DFT results

r2SCAN meta-GGA run on ordered W1.5Mo0.5ReC3(12-30) surface (No. 174) finished: surface energy = 3.76 J/m2
r2SCAN+U run on Mg3VO4 (No. 221) finished: formation energy = -2.80 eV/atom
r2SCAN meta-GGA run on ZnAlGeN3(031) surface (No. 21) finished: surface energy = 2.12 J/m2
r2SCAN meta-GGA run on RuGaAl (No. 43) finished: shear modulus = 110 GPa, Young's modulus = 276 GPa
r2SCAN meta-GGA run on ordered Hf0.5Zr0.5Cl4 (No. 5) finished: density = 3.45 g/cm³, energy above competing phases = 44 meV/atom, cohesive energy = 4.31 eV/atom
r2SCAN meta-GGA run on TlScTe2(0001) surface (No. 166) finished: ionization energy = 3.58 eV
r2SCAN meta-GGA run on HgSnAs2(100) surface (No. 122) finished: surface energy = 0.46 J/m2
r2SCAN meta-GGA run on Cu3GaS4 (No. 215) finished: contrast of the reflectance between polarisations at 633 nm = 0 points, mean ε2 of the transitions between bands from 800 to 2500 nm = 8.3, mean absorption of a small sphere in water from 700 to 1350 nm = 38.6 μm² per μm³, mean absorption of a small sphere in water from 400 to 700 nm = 7.9 μm² per μm³
r2SCAN meta-GGA run on MgGa2GeN4(120) surface (No. 31) finished: surface energy = 1.87 J/m2
a learned potential, on a structure that the potential relaxed and DFT didn't run on Ba2BiH2 (No. 139) finished: volume by a learned potential, on a structure that it relaxed and DFT didn't = 27.30 Å³ per atom, formation energy by a learned potential, on a structure that it relaxed and DFT didn't = -0.788 eV per atom, energy above rivals by a learned potential, on a structure that it relaxed and DFT didn't = 6 meV per atom
r2SCAN+U, with HSE06's ε∞ run on LiCu2GaTi2O8 (No. 44) finished: highest vibration at Γ, with the longitudinal shift = 745 cm⁻¹, static birefringence = 3.68
vdW-DF3-opt2 run on Ba3Ir3Al2 (No. 189) finished: density = 8.03 g/cm³, energy above competing phases = 342 meV/atom, states at Fermi level = 0.80 per eV per atom